Calculated properties

Within PET-MAD-S 1.6 (machine-learned potential), cubic perovskite LaAlO3 (-2.25% biaxial strain in the (001) plane, other dimensions held) is found to have an energy relative to the unstrained structure of 17.08 meV per atom and a half-trace of the in-plane stress tensor (compression negative) of -12.02 GPa. Within r2SCAN meta-GGA, Hg2STe in P3m1 (-1% biaxial strain in the (0001) plane) is found to have an energy relative to the unstrained structure of 1.515 meV per atom and a half-trace of the in-plane stress tensor (compression negative) of -0.774 GPa. Within vdW-DF-C09, CuAu-I ordered InGaAs2 in P-4m2, #115 (+1.5% biaxial strain in the (001) plane, other dimensions held) is found to have an energy relative to the unstrained structure of 4.798 meV per atom and a half-trace of the in-plane stress tensor (compression negative) of 1.868 GPa. tetragonal K3Cd2Cl7 in I4/mmm, #139 (-2.25% biaxial strain in the (100) plane, other dimensions held) was studied in MACE-MPA-0 (machine-learned potential), where its energy relative to the unstrained structure equals 5.247 meV per atom and its half-trace of the in-plane stress tensor (compression negative) equals -1.298 GPa. trigonal AgCu2Au in P3m1, #156 (+2.4% biaxial strain in the (10-10) plane, other dimensions held) was studied in revPBE (remark: doubtful), where its energy relative to the unstrained structure equals 11.16 meV per atom. WC-type VN in P-6m2 (+3% uniaxial strain along [1-100], other dimensions held) was studied in SevenNet-l3i5 (machine-learned potential), where its energy relative to the unstrained structure equals 13.50 meV per atom and its stress along the uniaxial loading direction (positive for tension) equals 16.30 GPa. Within DFT (PBEsol), tetragonal CaTiO3 in I4/mcm, #140 (+1.2% biaxial strain in the (001) plane) is found to have an energy relative to the unstrained structure of 2.974 meV per atom and a half-trace of the in-plane stress tensor (compression negative) of 3.746 GPa. rhombohedral ZrMoN2 in R-3m, #166 (-1.5% biaxial strain in the (10-10) plane) was studied in PET-OMat-S (machine-learned potential), where its energy relative to the unstrained structure equals 4.526 meV per atom and its half-trace of the in-plane stress tensor (compression negative) equals -4.555 GPa. Within DFT (PBE), monoclinic BaTiO3 in Pm, #6 (+0.5% biaxial strain in the (001) plane) is found to have an energy relative to the unstrained structure of 1.368 meV per atom and a half-trace of the in-plane stress tensor (compression negative) of -0.014 GPa. Within DFT (PBE), hexagonal LiBaAs in P-6m2, #187 (+2.4% biaxial strain in the (0001) plane) is found to have an energy relative to the unstrained structure of 8.209 meV per atom and a half-trace of the in-plane stress tensor (compression negative) of 1.960 GPa. orthorhombic FeTaO4 in F222, #22 (+1.6% uniaxial strain along [100]) was studied in PET-OMat-S (machine-learned potential), where its energy relative to the unstrained structure equals 2.461 meV per atom and its stress along the uniaxial loading direction (positive for tension) equals 4.031 GPa. orthorhombic SnGeO4 in Cmmm, #65 (+1% biaxial strain in the (001) plane) was studied in SevenNet-l3i5 (machine-learned potential), where its energy relative to the unstrained structure equals 1.942 meV per atom and its half-trace of the in-plane stress tensor (compression negative) equals 2.737 GPa. orthorhombic Ti3MoAl8 in Imm2, #44 (-3% uniaxial strain along [100], other dimensions held) was studied in EAM (force field), where its energy relative to the unstrained structure equals 3.999 meV per atom and its stress along the uniaxial loading direction (positive for tension) equals -2.805 GPa. KLaRu2O6 in Amm2 (+1.5% biaxial strain in the (001) plane) was studied in MACE-MPA-0+D3(BJ) (machine-learned potential), where its energy relative to the unstrained structure equals 4.475 meV per atom and its half-trace of the in-plane stress tensor (compression negative) equals 3.859 GPa. Within PET-OMat-S (machine-learned potential), monoclinic GeSi2O6 in C2, #5 (+1.5% shear strain between [010] and [100]) is found to have an energy relative to the unstrained structure of 0.290 meV per atom and a shearing stress of 0.454 GPa. Within rigid-ion Morse (force field), tetragonal Ba2SrTi3O9 in P4mm, #99 (-2.4% biaxial strain in the (001) plane) (remark: doubtful) is found to have an energy relative to the unstrained structure of 10.98 meV per atom and a half-trace of the in-plane stress tensor (compression negative) of -6.059 GPa. monoclinic SiCO4 in P2_1, #4 (+2.4% biaxial strain in the (010) plane, other dimensions held) was studied in DFT-LDA, where its energy relative to the unstrained structure equals 6.889 meV per atom and its half-trace of the in-plane stress tensor (compression negative) equals 4.419 GPa. trigonal AlBNP in P3m1, #156 (+1% biaxial strain in the (0001) plane) was studied in DFT-LDA, where its energy relative to the unstrained structure equals 3.073 meV per atom and its half-trace of the in-plane stress tensor (compression negative) equals 4.312 GPa. rhombohedral Ca2SrP2O8 in R-3m, #166 (+2.4% uniaxial strain along [0001]) was studied in r2SCAN meta-GGA, where its energy relative to the unstrained structure equals 3.545 meV per atom and its stress along the uniaxial loading direction (positive for tension) equals 4.234 GPa. orthorhombic TaNbN2 in Imm2, #44 (-3% biaxial strain in the (100) plane, other dimensions held) was studied in PET-OMAD-S (machine-learned potential), where its energy relative to the unstrained structure equals 50.62 meV per atom and its half-trace of the in-plane stress tensor (compression negative) equals -27.43 GPa. orthorhombic WRuO4 in Cmmm, #65 (-3% biaxial strain in the (010) plane, other dimensions held) was studied in DFT (PBE) (remark: doubtful), where its energy relative to the unstrained structure equals 46.65 meV per atom. Within PET-MAD-S 1.6 (machine-learned potential), orthorhombic MgCuZn in Imma, #74 (-0.8% biaxial strain in the (001) plane) is found to have an energy relative to the unstrained structure of 0.898 meV per atom and a half-trace of the in-plane stress tensor (compression negative) of -1.257 GPa. Within PET-OMat-S+D3(BJ) (machine-learned potential), trigonal BiSbS2 in P3m1, #156 (+2.4% biaxial strain in the (0001) plane) is found to have an energy relative to the unstrained structure of 6.626 meV per atom and a half-trace of the in-plane stress tensor (compression negative) of 1.645 GPa. Within r2SCAN meta-GGA, a 2D sheet of WS2 (-0.5% uniaxial strain along a shortest lattice vector) is found to have an energy relative to the unstrained structure of 0.407 meV per atom and an in-plane uniaxial stress (+ tensile, − compressive) of -0.756 N/m. CuPt-ordered GaAlAs2 in R3m, #160 (+1% biaxial strain in the (0001) plane) was studied in DFT (PBE), where its energy relative to the unstrained structure equals 2.036 meV per atom and its half-trace of the in-plane stress tensor (compression negative) equals 1.430 GPa. Within r2SCAN meta-GGA, tetragonal K2Zn6O7 in P4_2/mnm, #136 (-0.8% biaxial strain in the (001) plane) is found to have an energy relative to the unstrained structure of 0.711 meV per atom and a half-trace of the in-plane stress tensor (compression negative) of -1.043 GPa. L12 ScIn3 (+1% biaxial strain in the (001) plane) was studied in PET-MAD-S 1.6 (machine-learned potential), where its energy relative to the unstrained structure equals 1.118 meV per atom and its half-trace of the in-plane stress tensor (compression negative) equals 0.799 GPa. orthorhombic Ti2Nb2CN3 in Pmmm, #47 (+2% biaxial strain in the (100) plane, other dimensions held) was studied in PET-OMAD-S (machine-learned potential), where its energy relative to the unstrained structure equals 16.34 meV per atom and its half-trace of the in-plane stress tensor (compression negative) equals 12.30 GPa. trigonal WMoB4 in P-3m1, #164 (+2.4% biaxial strain in the (0001) plane) was studied in MACE-MPA-0 (machine-learned potential), where its energy relative to the unstrained structure equals 20.47 meV per atom and its half-trace of the in-plane stress tensor (compression negative) equals 14.24 GPa. Within DFT (PBEsol), orthorhombic CdHg2ZnS4 in Amm2, #38 (+4.5% biaxial strain in the (100) plane) is found to have an energy relative to the unstrained structure of 28.73 meV per atom and a half-trace of the in-plane stress tensor (compression negative) of 4.329 GPa. Zn5S2Se2Te in R3m (+1.6% biaxial strain in the (0001) plane, other dimensions held) was studied in Stillinger-Weber (force field), where its energy relative to the unstrained structure equals 8.213 meV per atom and its half-trace of the in-plane stress tensor (compression negative) equals 3.451 GPa. monoclinic Ru2GeSi in P2_1, #4 (+0.5% biaxial strain in the (001) plane) was studied in PET-OMat-S (machine-learned potential), where its energy relative to the unstrained structure equals 0.463 meV per atom and its half-trace of the in-plane stress tensor (compression negative) equals 1.040 GPa.